| crystal | functional | remark | reaction energy for separately adsorbed reactants and products [eV] |
|---|---|---|---|
| ligand dissociation AlH2(N(CH3)3)* → AlH2* + N(CH3)3* on the Al/Rh-terminated (110) facet of RhAl | RPBE//rev-vdW-DF2 | this method puts whole depositions too far uphill | 0.39 |
| dissociation of adsorbed MoOCl into adsorbed MoO and Cl on Mo(110) | RPBE//rev-vdW-DF2 | this method puts whole depositions too far uphill | 0.25 |
| the reaction RuCl4* + Si* → RuCl3* + SiCl* on Ru(0001) | optB88-vdW//rev-vdW-DF2 | this method puts whole depositions too far uphill | 0.27 |
| CH4* → CH3* + H* on Co/Si-terminated CoSi(100) | r2SCAN+rVV10//rev-vdW-DF2 | not checked against measurements; the slab's lower magnetic state isn't used | 0.09 |